formula & space group & case & method & volume [Å3/atom] \\
\hline
ScInO3 & P63/mmc & at 4.5 GPa & PBEsol & 12.5 \\